Computed values

Formula & System & Theory & Remark & Result \\
\hline
amorphous SiO2 bearing 4.1 OH groups per square nanometer & surface O atom (bonded to Si, and to Zr of the adsorbate; 0.2 Å below the adsorbate-free surface's top heavy atom; one of 3 alike) beside the adsorbed product of the step O-H* + (O)2Zr(NMe2)2* → (O)3Zr(NMe2)* + HNMe2 (earlier: Zr(NMe2)4 binds at O-H and loses NMe2 as HNMe2, then the grafted group loses NMe2 as HNMe2 to another O-H), surface coverage 0.69 nm⁻² & r2SCAN+rVV10 & one small patch, and a learned potential made the glass; the surface is metastable, as it has a lower form; the product may have lower forms & O–Si bond length 1.59 angstrom; O–Zr bond length to the adsorbate 2.09 angstrom \\
4H-SiC & (O(C) + O(C)) complex, polytype 4H, defect charge -1, local symmetry C1 & RPBE at r2SCAN's lattice & - & shortest O–Si bond length at the defect 1.687 angstrom; average O–Si bond length (2 bonds) for the defect O atom farther from its nearest Si 1.783 angstrom \\